We ran r2SCAN+rVV10 on a 2-atom Bi cluster on Rh(111) (lowest form found, unreacted with the surface) (remark: this method missed its lab check; the slab's magnetism may be an artefact) and found that its energy gain per atom on clustering of isolated adatoms (positive if clustering is favourable) is 0.01 eV, its single-atom removal energy, referenced to an isolated adatom on the surface is 0.02 eV and its Eb/n relative to isolated gas-phase atoms (positive = bound) is 4.35 eV.
We ran HSE06 on r2SCAN geometries on an O atom (bonded to 3 In at 2.04 to 2.11 Å) in amorphous In-Ga oxide (In:Ga = 1:1) (defect-free, quenched sample 5) (remark: such values missed their lab check; a learned potential made the glass) and found that its ¹⁷O quadrupole coupling C_Q (eQV_zz/h) is 4.31 MHz.
We ran TASK on r2SCAN geometries on Cd-doped SiGe (F-43m, 6.25% of Si sites substituted, 1.5×10²¹ cm⁻³) (long-range-ordered alloy, regularly spaced neutral dopants, constrained to the pristine r2SCAN cell, no SO coupling) (remark: not checked against measurements) and found that its penetration of the Fermi level into the valence band of the impurity-free host with as many holes in a uniform negative background is 0.739 eV.
When Ir_{Ti} in rutile TiO₂ in P4₂/mnm, no. 136 (charge +2, spin 3/2, about D2h symmetry, nucleus: Ti with 6 O at 1.86 to 2.06 Å, 3.06 Å from the atom with the most spin, mean of 2 alike) is calculated with hybrid DFT (HSE06), the spin-up minus spin-down electron count in the atom's Voronoi cell is -0.002 electrons, the integrated s spin density inside the atomic PAW sphere is 0.002 electrons, the site-projected net spin of p character (PAW sphere) is 0.004 electrons and the d-projected spin magnetization within the atom's PAW sphere is -0.007 electrons.
When one strontium atom on an unsupported 1T-phase PtS₂ monolayer with one sulfur vacancy on the upper side is calculated with HSE06+rVV10 on r2SCAN+rVV10 geometries (remark: not checked against measurements; assumes that the spin changes freely), the through-layer migration barrier for an atom landing on the upper face, relative to its landing site is 2.92 eV and the bottom-to-top penetration barrier (Eb) from the as-landed adsorbed state is 2.95 eV.
We ran r2SCAN+rVV10 on the band of the O-H stretch of OH bonded to Ga (one mode per cell) at the reacting site before the step O-H* + O-AlMe2* → (O)2AlMe* + CH4 (earlier: AlMe3 monomer binds at O-H and loses Me as CH4) on amorphous InGaZnO₄ with a surface OH density of 6.9 nm⁻² (1.2 nm² per periodic cell) (remark: one small patch, and a learned potential made the glass; noisy force constants) and found that its Cartesian force constant of the bonded pair projected onto the bond axis is 49.9 eV/Å².
We ran ωB97M-V//ωB97X-D3(BJ) on the gas-phase dissociation PtCl2(cod)⁻ → PtCl(cod) + Cl⁻ (cod: 1,5-cyclooctadiene) (remark: not checked against measurements) and found that its dissociation energy D_0 is 1.26 eV.
We ran rev-vdW-DF2 on the band of the symmetric C-H stretch of CH3 bonded to Si (3 modes per cell) at the reacting site after the step SiMe3(NMe2) → SiMe3* + NMe2* on bare Cu(111) (0.9 nm² cell) (remark: not checked against measurements; the product may have lower forms) and found that its surface-normal component of the infrared intensity per cell is 7.4 km/mol.
When the Al_{Y}–N_{O} complex in cubic Y₂O₃ in Ia3̄, no. 206 (q = -1, point group C1) is calculated with DFT (r2SCAN), the average Al–O bond length over 3 bonds to the defect Al is 1.892 Å, the length of the defect's N-Al bond is 1.917 Å and the net spin magnetic moment is 0 μB.
When the reaction O-H* + Sn(NMe2)4 → O-Sn(NMe2)3* + HNMe2 (first ligand exchange) on hydroxylated monoclinic ZrO2(-111), with 2.3 terminal OH, 2.3 bridging OH and 2.3 H2O per nm² (1.33 nm² cell) is calculated with r2SCAN+rVV10 (remark: this method missed its lab check on barriers; a barrierless path may exist; a lower path may exist; the path ends above the lowest product, and the step's own rise may be far lower), the effective energy barrier including the desorption step (largest climb from any state to any later state) is 1.07 eV.
We ran r2SCAN+rVV10 on the reaction Na-O + H2 → Na-H + H-O of one molecule with one Na-O bond in amorphous Na2Si2O5 (at one 2.24 Å bond picked as typical, with the attacked Na bonded to 5 O, and the leaving O to 1 Si and 3 Na at angles of 86°, 116° and 120° to the bond) (remark: this method missed its lab check on reaction energies; a learned potential made the glass; other bonds change too; the search is unsure in glasses with a metal; the attacked bond doesn't fully break; includes a lasting rearrangement of the glass) and found that its E(product) − E(empty glass) − E(free molecule) is 1.46 eV.
We ran r2SCAN molecular dynamics on one impact of a neutral 25 eV Cl atom on one-layer-thick 2D MoS₂ (θ = 0°, trajectory passing 1.44 Å from one outermost S and 1.89 Å from a second outermost S, substrate at 0 K) (remark: one trajectory, not a mean) and found that its max. Cl depth relative to the highest host atom (positive below, negative above) is 1.39 Å, its r_min(projectile–Mo) over the trajectory is 1.93 Å and its r_min(projectile–S) over the trajectory is 1.60 Å.
When C-doped BAs (F-43m, 6.25% of B sites substituted, 2.3×10²¹ cm⁻³) (periodic charge-neutral doping, pristine r2SCAN lattice constants, SOC not included) is calculated with TASK on r2SCAN geometries (remark: not checked against measurements; the band is ill-defined at some k-points; the mass is rough, as the band is strongly mixed), the Fermi velocity relative to that of the undoped band, corrected for supercell zone folding is 0.89.
When the band of the Si-Cl stretch of Cl bonded to Si (one mode per cell) at the reacting site after the step SiHCl3(g) → SiHCl2* + Cl* (at two neighbouring top atoms (bare Si and bare Si)) on H/Si(111) (H-capped everywhere but the reacting site) (1.2 nm² per periodic cell) is calculated with DFT (PBEsol) (remark: the product may have lower forms), the harmonic normal-mode frequency is 509 cm⁻¹.
We ran HSE06 on r2SCAN geometries on an O atom (bonded to 2 In and 2 Ga; 3.32 Å from the defect) at interstitial H (charge +1; as a hydroxyl; nearest metals Zn at 2.5 Å, Ga at 2.6 Å, In at 2.6 Å, Ga at 2.8 Å and Ga at 2.8 Å) in amorphous In-Ga-Zn oxide (In:Ga:Zn = 1:4:1) (remark: such values missed their lab check; a learned potential made the glass; includes a lasting rearrangement of the glass) and found that its ¹⁷O quadrupole coupling C_Q (eQV_zz/h) is 1.33 MHz.
We ran DFT-LDA on tetragonal P42/nmc Hf₀.₅Zr₀.₅O₂ co-doped with Ga on 3.12% of cation sites and F on 1.56% of anion sites (zero external stress, random alloy modelled by one Zr₁₆Hf₁₅GaO₆₃F SQS) (remark: the same calculation in r2SCAN+rVV10 missed its lab check; functionals disagree widely) and found that its orientationally averaged static dielectric constant, clamped cell is 45.6, its smallest principal value of εr^S (static) is 19.5, its intermediate principal value of the clamped static dielectric tensor is 57.0 and its highest principal component of the static clamped-strain permittivity is 60.4.
We ran r2SCAN+rVV10 on the band of the Ir-C stretch of CH3 bonded to Ir (one mode per cell) at the reacting site before the step Me* + H* → CH4 (earlier: CH4 dissociates at a bond to H) on Ir(111) (clean) (1.0 nm² per periodic cell) and found that its ⟨d⟩ of the stretching bonds is 2.117 Å and its Cartesian force constant of the bonded pair projected onto the bond axis is 7.7 eV/Å².
We ran hybrid DFT (HSE06) on the La_{Hf}–Nb_{Hf} complex in monoclinic HfO₂ in P2₁/c, no. 14 (charge -1, spin 1/2, about C1 symmetry, nucleus: Nb with 7 O at 1.97 to 2.27 Å, part of the defect and with the most spin) (remark: transition-metal guests' couplings missed their lab check; much of the isotropic part may be the PAW potential's error; the PAW potential put a test molecule's isotropic part far off; the orbital term is left out, and may be large) and found that its ⁹³Nb principal hyperfine coupling constant of smallest magnitude is -101 MHz, its principal component of A(⁹³Nb) with the second-largest absolute value is -213 MHz, its principal component of A(⁹³Nb) with the largest absolute value is -459 MHz and its core-polarisation contribution to A_iso(⁹³Nb) is -48.3 MHz.
When Fe_{La} in hexagonal La₂O₃ in P3̄m1, no. 164 (charge +2, spin 7/2, about Cs symmetry, nucleus: La with 7 O at 2.34 to 2.72 Å, 3.41 Å from the atom with the most spin, mean of 2 alike) is calculated with DD-PBE0 on HSE06 geometries (remark: hardly checked against measurements for such a metal; the isotropic part lacks core polarization), the A_iso(¹³⁹La) is 4.24 MHz and the ¹³⁹La dipolar hyperfine term A_dip (A∥ = A_iso + 2A_dip) is 0.56 MHz.
We ran DFT (r2SCAN) on N interstitial at the perfect screw dislocation in Ge in Fd3̄m, no. 227 (Burgers vector 1/2⟨110⟩, line along ⟨110⟩, core structure: glide set, reconstructed with a double period, one defect per 16.1 Å of line) (remark: this method missed its lab check in Si; the clean dislocation would itself be charged) and found that its defect–dislocation binding energy for q = -1, positive for attraction is 1.96 eV.
We ran optB88-vdW//rev-vdW-DF2 on the elementary step SiH₃Cl* → SiH₂Cl* + H* on the Si termination of NbSi₂(101̄2) at 9.1 nm⁻² Cl precoverage (slab cell with a surface area of 1.53 nm²) (remark: the same calculation in rev-vdW-DF2 missed its lab check on clean surfaces' barriers; the surface itself rearranges; the layer rearranges into a lower form than its reference; an adsorbed state may be short-lived; the layer has a lower arrangement that the search missed; counts from the reactant's rearranged layer; the top may be too high, as its layer is in a higher form than the reactant's; the search may have missed a lower arrangement of the layer; may include a further rebuilding of the surface; the barrier may be far too high, as the top wasn't joined to the reactant; no saddle, as the path falls straight to the products) and found that its energy of the highest point on the proposed path relative to the adsorbed reactant is 0.81 eV.
We ran DFT (r2SCAN) on a Ga atom (bonded to 5 O at 1.84 to 2.13 Å) in In-Ga-Zn oxide (amorphous, 2:3:1 metal atomic ratio) (pristine structure from quench run 6) (remark: such values missed their lab check; a learned potential made the glass) and found that its C_Q (e²qQ/h) of ⁷¹Ga is 10.0 MHz and its quadrupole asymmetry parameter η is 0.72.
We ran PBEsol ΔSCF on r2SCAN+rVV10 geometries on a Cl atom (in Cl2HSi; bonded to Si) of reacted SiHCl3 (split into Cl2HSi (on Al and N) and Cl (on Al)) on clean (101̄0) surface of AlN (areal coverage of 1.08 per square nanometer) (remark: not checked against measurements; other products may be lower) and found that its Cl 2p3/2 core-electron binding energy shift (ΔCEBE) relative to Cl bound to Si in an isolated SiHCl₃ molecule is -1.79 eV.
When a freestanding Hf₀.₅Zr₀.₅O₂ membrane with (110) faces and 2 cation layers, derived from the tetragonal P42/nmc polymorph (Miller indices for a 3.6 × 3.6 × 5.2 Å cell, alternating Hf and Zr planes, relaxed in-plane lattice, areas of the as-cut cell, unpassivated) is calculated with r2SCAN+rVV10 (remark: not checked against measurements; the film left that phase as it relaxed, and what it became depends on the search), the mean interplanar spacing of cation planes 1 and 2 over both film surfaces, indexed from each surface inwards is 2.402 Å.